DFT results

According to PBEsol, orthorhombic BaCl2 has an E_form of -2.65 eV atom⁻¹. In the lab, it shows a formation enthalpy of -197 kcal/mol (298 K).